Simulation summary

PbSe (lead selenide) (Cmcm), 2D sheet, 1L nanosheet; rev-vdW-DF2; mean distance to the nearest neighbour 2.827 Å; height between the outermost atoms 2.867 Å; lattice constant a 4.376 Å
CdHg2SeTe2 (P3m1), neutral Hg vacancy (next to 1 Se and 3 Te), 24-atom supercell, elemental reference states; PET-OMat-S (machine-learned potential); formation energy 1.6 eV
HP3-silicon disulfide, neutral S antisite on the Si site, in the silicon-rich limit, using a cell of 24 atoms; PET-MAD-S 1.6 (machine-learned potential); formation energy 5.8 eV
monoclinic Nb6C5 (C2/m); PET-OMAD-S (machine-learned potential); formation energy -0.7 eV per atom
β-quartz beryllium fluoride; r2SCAN; formation energy -3.5 eV per atom [expt.: BeF2 (α (hexagonal, α-quartz type)): formation enthalpy -245.4 kcal/mol (298 K, calorimetry plus transition enthalpy)]
WGe2 (tungsten digermanide) (I4/mmm), (001) facet, 12.3 Å thick; PBEsol; surface energy 1.8 J/m²
NaLuS2 (sodium lutetium sulfide) (R-3m); HSE06@PBE; computed widest gap near the Fermi level 3.352 eV; computed gap between filled and empty levels 3.352 eV
PtPdGe2 (Pmn21), neutral Pd vacancy, 32-atom cell; PBEsol; mean outward shift of the defect site's first shell of neighbours -0.080 Å; largest shift of a host atom 0.224 Å
(111)-oriented LuIn3 surface (Pm-3m), 5.2 Å thick; PBEsol; surface energy 0.9 J/m²
rock-salt magnesium selenide; LDA; volume 20 Å³ per atom
Pb3ZrSn2O9 (Amm2); PBEsol; formation energy -1.9 eV per atom
(111)-oriented fluorite-type nickel disilicide surface, 12.6 Å thick; WC (remark: doubtful: it includes the strain energy of another functional's geometry); surface energy 1.2 J/m²